[r²SCAN] ZnGa2Te2Se2 (space group P1) (remark: signs depend on the cell's orientation): second-harmonic coefficient (d14) = -64.4 pm/V, second-harmonic coefficient (d23) = -15.8 pm/V, second-harmonic coefficient (d32) = 11.6 pm/V, second-harmonic coefficient (d22) = -11.2 pm/V, second-harmonic coefficient (d12) = 10.6 pm/V, second-harmonic coefficient (d31) = -6.09 pm/V
[r²SCAN+rVV10] CsP7 (space group Pbcm) (remark: without LO-TO splitting): top optical phonon = 488 cm⁻¹
[r²SCAN] HfTa2 (space group P63/mmc): highest phonon energy = 27 meV
[r²SCAN+U+rVV10] CsFeI3 (space group C2/c): rms displacement at 298 K (Cs, a) = 0.187 Å, rms displacement at 298 K (Cs, b) = 0.190 Å, rms displacement at 298 K (Cs, c) = 0.222 Å, rms displacement at 298 K (Fe, a) = 0.147 Å, rms displacement at 298 K (Fe, b) = 0.151 Å, rms displacement at 298 K (Fe, c) = 0.161 Å
[r²SCAN] beta-barium metaborate: spontaneous polarisation = 3.1 μC/cm², switching barrier upper bound = 22.8 meV/atom, polar well depth upper bound = 12.4 meV/atom, ideal switching field upper bound = 358 MV/cm, non-polar reference's energy above the crystal = 12.4 meV/atom
[r²SCAN] Lu2Si2O7 (lutetium disilicate) (space group P43212): vibrational free energy (50 K) = 84 meV/atom, vibrational free energy (100 K) = 82 meV/atom, vibrational free energy (200 K) = 75 meV/atom, vibrational free energy (298 K) = 60 meV/atom, vibrational free energy (600 K) = -16 meV/atom, vibrational free energy (1000 K) = -170 meV/atom
[r²SCAN with spin–orbit coupling] Ba3B2N4 (barium nitridoborate) (space group P212121), electron transport: highest power factor over relaxation time (300 K) = 5.6 ×10¹⁰ W/(m K² s), highest power factor over relaxation time (600 K) = 12 ×10¹⁰ W/(m K² s), highest power factor over relaxation time (900 K) = 17 ×10¹⁰ W/(m K² s)
[r²SCAN with spin–orbit coupling] BaS2 (barium disulfide) (space group C2/c): undoped Seebeck coefficient with scattering by density of states (900 K) = -1066 μV/K